Simulation summary

NiAl$_{8}$ (I4/mmm, tetragonal) by r2SCAN → electrons per atom (filled shells, Ni 3d) 8.9, band centre from the Fermi level (filled shells, Ni 3d) -2.21 eV, electrons per atom (filled shells, Al 3p) 2.1, band centre from the Fermi level (filled shells, Al 3p) -4.48 eV
LuMn$_{2}$O$_{5}$ (Pbam, orthorhombic) by r²SCAN+U → electrons per atom (filled shells, O 2p) 5.0, band centre from the valence band top (filled shells, O 2p) -3.37 eV
Tl2HgCl4 (Pbam) by r²SCAN+rVV10 → electrons per atom (filled shells, Tl 6s) 1.9, band centre from the valence band top (filled shells, Tl 6s) -3.16 eV, electrons per atom (filled shells, Tl 6p) 0.8, electrons per atom (filled shells, Hg 5d) 10, band centre from the valence band top (filled shells, Hg 5d) -5.52 eV, electrons per atom (filled shells, Cl 3p) 5.5
FeSb2 (I4/mcm) by r2SCAN → electrons per atom (filled shells, Fe 3d) 6.8, band centre from the Fermi level (filled shells, Fe 3d) -3.04 eV, electrons per atom (filled shells, Sb 5s) 1.8, band centre from the Fermi level (filled shells, Sb 5s) -9.54 eV, electrons per atom (filled shells, Sb 5p) 3.3, band centre from the Fermi level (filled shells, Sb 5p) -3.90 eV
CaLaMn$_{2}$O$_{6}$ (Pmn2$_{1}$, orthorhombic) by r²SCAN+U → electrons per atom (filled shells, La 5d) 1.2, band centre from the Fermi level (filled shells, La 5d) -4.07 eV, electrons per atom (filled shells, La 4f) 0.2, band centre from the Fermi level (filled shells, La 4f) -3.04 eV, electrons per atom (filled shells, Mn 3d) 4.8, band centre from the Fermi level (filled shells, Mn 3d) -4.57 eV
LiSrBiS3 (P21/m) by r2SCAN → electrons per atom (filled shells, Bi 6s) 2.0, band centre from the valence band top (filled shells, Bi 6s) -9.65 eV, electrons per atom (filled shells, Bi 6p) 2.1, electrons per atom (filled shells, S 3p) 5.1, band centre from the valence band top (filled shells, S 3p) -1.74 eV
Cs$_{2}$RbTlF$_{6}$ (Fm$\bar{3}$m, cubic) by r2SCAN → electrons per atom (filled shells, Tl 6p) 0.6, band centre from the valence band top (filled shells, Tl 6p) -2.26 eV, electrons per atom (filled shells, F 2p) 5.7, band centre from the valence band top (filled shells, F 2p) -1.14 eV
C$_{4}$H$_{8}$N$_{3}$O$_{3}$P (P2$_{1}$, monoclinic) by r²SCAN+rVV10 → electrons per atom (filled shells, C 2p) 2.5, band centre from the valence band top (filled shells, C 2p) -5.43 eV, electrons per atom (filled shells, H 1s) 0.6, band centre from the valence band top (filled shells, H 1s) -6.38 eV, electrons per atom (filled shells, P 3p) 1.5, band centre from the valence band top (filled shells, P 3p) -5.57 eV
ScNiCuIn (F$\bar{4}$3m, cubic) by r2SCAN → electrons per atom (filled shells, In 5s) 1.2, band centre from the Fermi level (filled shells, In 5s) -6.51 eV, electrons per atom (filled shells, In 5p) 2.9, band centre from the Fermi level (filled shells, In 5p) -3.00 eV
Nd3B2N4 (Immm) by r2SCAN → electrons per atom (filled shells, Nd 5d) 1.6, band centre from the Fermi level (filled shells, Nd 5d) -3.52 eV, electrons per atom (filled shells, B 2p) 1.6, band centre from the Fermi level (filled shells, B 2p) -4.70 eV, electrons per atom (filled shells, N 2p) 4.0, band centre from the Fermi level (filled shells, N 2p) -3.77 eV
LaSnOTe$_{2}$ (P4/nmm, tetragonal) by r²SCAN+rVV10 → electrons per atom (filled shells, La 5d) 1.4, band centre from the Fermi level (filled shells, La 5d) -3.32 eV, electrons per atom (filled shells, La 4f) 0.2, band centre from the Fermi level (filled shells, La 4f) -2.48 eV, electrons per atom (filled shells, Sn 5s) 1.6, band centre from the Fermi level (filled shells, Sn 5s) -7.01 eV
NaLiBaGeS4 (I-4) by r2SCAN → electrons per atom (filled shells, Ba 5p) 6.0, band centre from the valence band top (filled shells, Ba 5p) -11.88 eV, electrons per atom (filled shells, Ge 4s) 1.2, band centre from the valence band top (filled shells, Ge 4s) -9.45 eV, electrons per atom (filled shells, Ge 4p) 2.2, electrons per atom (filled shells, S 3p) 5.0
Mg$_{2}$Ag$_{3}$Sn$_{2}$ (Immm, orthorhombic) by r2SCAN → electrons per atom (filled shells, Ag 4d) 9.8, band centre from the Fermi level (filled shells, Ag 4d) -5.44 eV, electrons per atom (filled shells, Sn 5s) 1.7, band centre from the Fermi level (filled shells, Sn 5s) -7.38 eV, electrons per atom (filled shells, Sn 5p) 3.4, band centre from the Fermi level (filled shells, Sn 5p) -2.95 eV
Ca$_{2}$MnPd$_{3}$Ge$_{4}$ (P$\bar{4}$m2, tetragonal) by r2SCAN → electrons per atom (filled shells, Ge 4p) 3.2, band centre from the Fermi level (filled shells, Ge 4p) -3.03 eV
Pt12Cu3Ga (P4/mmm) by r2SCAN → electrons per atom (filled shells, Pt 5d) 9.0, band centre from the Fermi level (filled shells, Pt 5d) -3.46 eV, electrons per atom (filled shells, Cu 3d) 9.7, band centre from the Fermi level (filled shells, Cu 3d) -2.34 eV, electrons per atom (filled shells, Ga 4s) 1.2, band centre from the Fermi level (filled shells, Ga 4s) -7.40 eV
La5AgSi2 (I4/mcm) by r2SCAN → electrons per atom (filled shells, Si 3p) 2.8, band centre from the Fermi level (filled shells, Si 3p) -2.12 eV
TiTaTe$_{4}$ (P$\bar{3}$m1, trigonal) by r²SCAN+rVV10 → electrons per atom (filled shells, Te 5p) 4.3, band centre from the Fermi level (filled shells, Te 5p) -3.15 eV
MnRu$_{3}$Ga$_{2}$ (Cmmm, orthorhombic) by r2SCAN → electrons per atom (filled shells, Mn 3d) 5.5, band centre from the Fermi level (filled shells, Mn 3d) -2.84 eV, electrons per atom (filled shells, Ru 4d) 7.4, band centre from the Fermi level (filled shells, Ru 4d) -2.31 eV, electrons per atom (filled shells, Ga 4s) 1.0, band centre from the Fermi level (filled shells, Ga 4s) -7.39 eV
La$_{2}$IrGe$_{2}$ (C2/m, monoclinic) by r2SCAN → electrons per atom (filled shells, La 5d) 2.1, band centre from the Fermi level (filled shells, La 5d) -2.24 eV, electrons per atom (filled shells, La 4f) 0.2, band centre from the Fermi level (filled shells, La 4f) -1.64 eV, electrons per atom (filled shells, Ir 5d) 8.0, band centre from the Fermi level (filled shells, Ir 5d) -2.64 eV
yttrium fluoroselenide (Cmcm, orthorhombic) by r2SCAN → electrons per atom (filled shells, Y 4d) 1.4, band centre from the valence band top (filled shells, Y 4d) -3.56 eV, electrons per atom (filled shells, Se 4p) 4.8, band centre from the valence band top (filled shells, Se 4p) -1.49 eV, electrons per atom (filled shells, F 2p) 5.6, band centre from the valence band top (filled shells, F 2p) -5.87 eV
Ca$_{2}$In$_{7}$Sn$_{2}$ (C2/m, monoclinic) by r2SCAN → electrons per atom (filled shells, Sn 5p) 2.9, band centre from the Fermi level (filled shells, Sn 5p) -2.33 eV
PdInSn$_{2}$ (P2$_{1}$/m, monoclinic) by r2SCAN → electrons per atom (filled shells, Sn 5s) 1.5, band centre from the Fermi level (filled shells, Sn 5s) -7.01 eV, electrons per atom (filled shells, Sn 5p) 2.4, band centre from the Fermi level (filled shells, Sn 5p) -3.64 eV
Ba2PtZn3 (Fmmm) by r2SCAN → electrons per atom (filled shells, Ba 5p) 6.0, band centre from the Fermi level (filled shells, Ba 5p) -13.85 eV, electrons per atom (filled shells, Pt 5d) 9.5, band centre from the Fermi level (filled shells, Pt 5d) -2.82 eV, electrons per atom (filled shells, Zn 3d) 10, band centre from the Fermi level (filled shells, Zn 3d) -7.43 eV
Fr$_{3}$Rb$_{2}$AuSb$_{2}$ (R$\bar{3}$m, rhombohedral) by r²SCAN+rVV10 → electrons per atom (filled shells, Rb 4p) 6.0, band centre from the valence band top (filled shells, Rb 4p) -12.31 eV, electrons per atom (filled shells, Au 5d) 9.8, band centre from the valence band top (filled shells, Au 5d) -3.67 eV, electrons per atom (filled shells, Sb 5s) 1.8, band centre from the valence band top (filled shells, Sb 5s) -7.94 eV
HfSnS$_{4}$ (P2/m, monoclinic) by r²SCAN+rVV10 → electrons per atom (filled shells, Hf 5d) 2.5, electrons per atom (filled shells, Sn 5s) 1.1, band centre from the valence band top (filled shells, Sn 5s) -8.04 eV, electrons per atom (filled shells, Sn 5p) 2.0, electrons per atom (filled shells, S 3p) 4.6, band centre from the valence band top (filled shells, S 3p) -2.23 eV
Ca$_{4}$TlPb$_{3}$ (P4/mmm, tetragonal) by r2SCAN → electrons per atom (filled shells, Tl 6s) 1.7, band centre from the Fermi level (filled shells, Tl 6s) -6.73 eV, electrons per atom (filled shells, Tl 6p) 2.6, band centre from the Fermi level (filled shells, Tl 6p) -1.65 eV, electrons per atom (filled shells, Pb 6s) 1.8, band centre from the Fermi level (filled shells, Pb 6s) -8.60 eV
Sc2HfZn6 (P6/mmm) by r2SCAN → electrons per atom (filled shells, Sc 3d) 2.2, band centre from the Fermi level (filled shells, Sc 3d) -1.67 eV, electrons per atom (filled shells, Hf 5d) 3.7, band centre from the Fermi level (filled shells, Hf 5d) -1.98 eV, electrons per atom (filled shells, Zn 3d) 9.9, band centre from the Fermi level (filled shells, Zn 3d) -7.34 eV
AlCoAg2F7 (P-1) by r²SCAN+U → electrons per atom (filled shells, Ag 4d) 10, band centre from the valence band top (filled shells, Ag 4d) -1.06 eV, electrons per atom (filled shells, Co 3d) 7.1, band centre from the valence band top (filled shells, Co 3d) -2.19 eV, electrons per atom (filled shells, Al 3p) 0.5, band centre from the valence band top (filled shells, Al 3p) -5.68 eV
Sr$_{2}$Ga$_{3}$Ge (Fmmm, orthorhombic) by r2SCAN → electrons per atom (filled shells, Ga 4s) 1.1, band centre from the Fermi level (filled shells, Ga 4s) -6.91 eV, electrons per atom (filled shells, Ga 4p) 2.6, band centre from the Fermi level (filled shells, Ga 4p) -2.56 eV, electrons per atom (filled shells, Ge 4s) 1.3, band centre from the Fermi level (filled shells, Ge 4s) -8.90 eV
Sc$_{3}$Pt$_{4}$Ga$_{4}$ (Immm, orthorhombic) by r2SCAN → electrons per atom (filled shells, Ga 4p) 2.3, band centre from the Fermi level (filled shells, Ga 4p) -3.66 eV
Ag$_{5}$Ga$_{2}$ (C2/c, monoclinic) by r2SCAN → electrons per atom (filled shells, Ag 4d) 9.8, band centre from the Fermi level (filled shells, Ag 4d) -5.10 eV, electrons per atom (filled shells, Ga 4s) 1.4, band centre from the Fermi level (filled shells, Ga 4s) -6.32 eV, electrons per atom (filled shells, Ga 4p) 2.5, band centre from the Fermi level (filled shells, Ga 4p) -3.51 eV
K4BeP2 (R-3m) by r²SCAN+rVV10 → electrons per atom (filled shells, K 3p) 6.0, band centre from the valence band top (filled shells, K 3p) -14.27 eV, electrons per atom (filled shells, P 3p) 4.5, band centre from the valence band top (filled shells, P 3p) -0.87 eV